Simulation summary

gaseous RhF⁺, quartet, cation of: rhodium monofluoride / ωB97X-D3(BJ) / zero-point vibrational energy 0.043 eV / harm. freq. 690 cm⁻¹
gaseous AlBr3(C2H4), name: tribromo(ethylene)aluminium / ωB97X-D3(BJ) / zero-point vibrational energy 1.573 eV
gaseous GeMe2F, name: fluorodimethylgermanium / ωB97X-D3(BJ) / zero-point vibrational energy 2.040 eV
gaseous PO(OMe)⁻, doublet, anion of: methoxooxophosphorus / ωB97X-D3(BJ) / zero-point vibrational energy 1.220 eV / lowest harmonic wavenumber ν̃_min 117 cm⁻¹ / highest ν_harm 3078 cm⁻¹
gaseous SiH3(NSi2H6)⁻, doublet, anion of: trisilylamine (TSA) / ωB97X-D3(BJ) (remark: the ion is at best metastable) / zero-point vibrational energy 2.157 eV
gaseous SiCl2(NHMe2)⁻, doublet, in loosely held pieces, anion of: dichloro(dimethylamine)silicon / ωB97X-D3(BJ) / zero-point vibrational energy 2.665 eV
gaseous Sn(CH2Ph)Cl3⁻, doublet, anion of: (benzyl)trichlorotin / ωB97X-D3(BJ) / zero-point vibrational energy 3.312 eV
gaseous SiH2(NsBu2), name: (di-sec-butylamido)dihydridosilicon / ωB97X-D3(BJ) / zero-point vibrational energy 7.354 eV
gaseous ZrCpF2⁻, singlet, anion of: (cyclopentadienyl)difluorozirconium / ωB97X-D3(BJ) / zero-point vibrational energy 2.347 eV
gaseous Et2S2⁺, doublet, cation of: diethyl disulfide / ωB97X-D3(BJ) / zero-point vibrational energy 3.707 eV
gaseous TeCl(OMe), name: chloro(methoxo)tellurium / ωB97X-D3(BJ) / zero-point vibrational energy 1.175 eV / lowest harmonic wavenumber ν̃_min 88 cm⁻¹ / highest ν_harm 3145 cm⁻¹
gaseous TeEtCl⁺, doublet, cation of: chloro(ethyl)tellurium / ωB97X-D3(BJ) / zero-point vibrational energy 1.825 eV
gaseous InCl2(OPh)⁻, doublet, anion of: dichloro(phenoxo)indium / ωB97X-D3(BJ) / zero-point vibrational energy 2.616 eV
gaseous NiBr2⁺, doublet, rearranged, cation of: nickel dibromide / ωB97X-D3(BJ) (remark: a ground state's spin is unsure) / zero-point vibrational energy 0.043 eV
gaseous CoFCl⁺, quintet, cation of: chlorofluorocobalt / ωB97X-D3(BJ) / zero-point vibrational energy 0.088 eV
gaseous ZnEtBr⁻, doublet, anion of: bromo(ethyl)zinc / ωB97X-D3(BJ) / zero-point vibrational energy 1.742 eV
gaseous InF3(C2H4)⁻, doublet, anion of: (ethylene)trifluoroindium / ωB97X-D3(BJ) / zero-point vibrational energy 1.505 eV
gaseous SiF(NH2)2⁻, singlet, anion of: diamidofluorosilicon / ωB97X-D3(BJ) / zero-point vibrational energy 1.448 eV / lowest harmonic wavenumber ν̃_min 88 cm⁻¹ / highest ν_harm 3605 cm⁻¹
gaseous Rh(iPr-amd)(CO)2, name: dicarbonyl(N,N'-diisopropylacetamidinato)rhodium / ωB97X-D3(BJ) / zero-point vibrational energy 7.168 eV
gaseous RhCp(PMe3)⁺, doublet, cation of: (cyclopentadienyl)(trimethylphosphine)rhodium / ωB97X-D3(BJ) / zero-point vibrational energy 5.461 eV
gaseous Ta(NtBu)(OH)⁺, doublet, cation of: (tert-butylimido)(hydroxo)tantalum / ωB97X-D3(BJ) / zero-point vibrational energy 3.838 eV
gaseous Si(SiH3)F3⁻, doublet, anion of: trifluoro(silyl)silane / ωB97X-D3(BJ) (remark: the ion is at best metastable) / zero-point vibrational energy 0.856 eV / lowest harmonic wavenumber ν̃_min 100 cm⁻¹ / highest ν_harm 2131 cm⁻¹
gaseous TiCl(NMe2)2, name: chlorobis(dimethylamido)titanium / ωB97X-D3(BJ) / zero-point vibrational energy 4.504 eV
gaseous AlMe3(OH2)⁺, doublet, cation of: aquatrimethylaluminium / ωB97X-D3(BJ) / zero-point vibrational energy 3.546 eV
gaseous Ni(C2Me2)(CO)2⁺, doublet, cation of: (2-butyne)dicarbonylnickel / ωB97X-D3(BJ) / zero-point vibrational energy 2.743 eV
gaseous Ge(CH2tBu)Cl3, name: trichloro(neopentyl)germane / ωB97X-D3(BJ) / zero-point vibrational energy 4.241 eV
gaseous ZnCl(OCH2CF3)⁺, doublet, cation of: chloro(2,2,2-trifluoroethoxo)zinc / ωB97X-D3(BJ) / zero-point vibrational energy 1.252 eV
gaseous SiH3(NCO)⁻, doublet, anion of: (isocyanato)silane / ωB97X-D3(BJ) (remark: the ion is at best metastable) / zero-point vibrational energy 0.972 eV / highest ν_harm 2157 cm⁻¹
gaseous GaHI2⁻, doublet, anion of: hydridodiiodogallium / ωB97X-D3(BJ) / zero-point vibrational energy 0.201 eV
gaseous BH(OMe)⁻, singlet, anion of: hydrido(methoxo)boron / ωB97X-D3(BJ) / zero-point vibrational energy 1.387 eV / lowest harmonic wavenumber ν̃_min 119 cm⁻¹ / highest ν_harm 3073 cm⁻¹
gaseous SiCl3(OCH2CF3)⁺, doublet, cation of: trichloro(2,2,2-trifluoroethoxy)silane / ωB97X-D3(BJ) / zero-point vibrational energy 1.426 eV
gaseous AlF(OH)2⁻, doublet, anion of: fluorodihydroxoaluminium / ωB97X-D3(BJ) / zero-point vibrational energy 0.776 eV / lowest harmonic wavenumber ν̃_min 152 cm⁻¹ / highest ν_harm 3918 cm⁻¹